Computed values

Yb4Mg3H14 (space group P-62m, hexagonal) by r2SCAN (remark: has imaginary modes) → softest phonon mode frequency (negative if unstable) -119 1/cm, highest lattice vibrational frequency 1577 1/cm, frequency of the highest longitudinal optical (LO) mode at the Γ point 1576 1/cm
Ag2HgSiO4 (space group Fmm2, orthorhombic) by r2SCAN (remark: has imaginary modes) → softest phonon mode frequency (negative if unstable) -33 1/cm
Bi2FeIrO8 (space group Cmmm, orthorhombic) by r2SCAN+U (remark: has imaginary modes) → softest phonon mode frequency (negative if unstable) -142 1/cm
YPd2Sb (space group Fm-3m) by r2SCAN (remark: has imaginary modes) → softest phonon mode frequency (negative if unstable) -42 1/cm, highest lattice vibrational frequency 175 1/cm
Ba2SrSnS4 (space group Imma) by r2SCAN+rVV10 (remark: has imaginary modes) → softest phonon mode frequency (negative if unstable) -78 1/cm, highest lattice vibrational frequency 266 1/cm, frequency of the highest longitudinal optical (LO) mode at the Γ point 266 1/cm
Ba5Er2Al2ZrO13 (space group P63/mmc, hexagonal) by r2SCAN (remark: has imaginary modes) → softest phonon mode frequency (negative if unstable) -111 1/cm, highest lattice vibrational frequency 1017 1/cm
RbFeF4 (space group P4/mmm, tetragonal) by r2SCAN+U (remark: has imaginary modes) → softest phonon mode frequency (negative if unstable) -87 1/cm, highest lattice vibrational frequency 632 1/cm, frequency of the highest longitudinal optical (LO) mode at the Γ point 610 1/cm
Sr2ScVO6 (space group Fm-3m, cubic) by r2SCAN (remark: has imaginary modes) → softest phonon mode frequency (negative if unstable) -98 1/cm, highest lattice vibrational frequency 833 1/cm
LaP3O9·3H2O (space group P-6, hexagonal) by r2SCAN (remark: has imaginary modes) → softest phonon mode frequency (negative if unstable) -40 1/cm, highest lattice vibrational frequency 3739 1/cm, frequency of the highest longitudinal optical (LO) mode at the Γ point 3739 1/cm
Ca11Si4O18S (space group I4/mmm, tetragonal) by r2SCAN (remark: has imaginary modes) → softest phonon mode frequency (negative if unstable) -62 1/cm, highest lattice vibrational frequency 1002 1/cm, frequency of the highest longitudinal optical (LO) mode at the Γ point 985 1/cm
LaBeH5 (space group Imm2) by r2SCAN (remark: has imaginary modes) → softest phonon mode frequency (negative if unstable) -643 1/cm
BiGa2O2(AsO4) (space group C2/c, monoclinic) by r2SCAN (remark: has imaginary modes) → softest phonon mode frequency (negative if unstable) -57 1/cm, highest lattice vibrational frequency 834 1/cm, frequency of the highest longitudinal optical (LO) mode at the Γ point 831 1/cm